Computed values

Cr2TbB6 (Immm) by DFT-PBE -> formation energy -0.57 eV/atom